First-principles data

r2SCAN run on HfCoNiGa (F-43m, No. 216) finished: spectral position of the reflectivity minimum = 460 nm, minimum reflectance of the dip = 36 %
r2SCAN run on Pu2Au3Al4Si2 (Cmmm, No. 65) finished: average Bader volume of Pu = 21.6 Å³, average Bader volume of Au = 33.5 Å³, average Bader volume of Al = 7.8 Å³, average Bader volume of Si = 19.0 Å³
r2SCAN run on CuMnRhO6 (P-31c, No. 163) finished: volume per atom = 10 Å³/atom
r2SCAN run on GaAs3O9 (Cc, No. 9) finished: mean atoms-in-molecules (AIM) charge on Ga = 2.13 e, mean atoms-in-molecules (AIM) charge on As = 2.89 e, mean atoms-in-molecules (AIM) charge on O = -1.20 e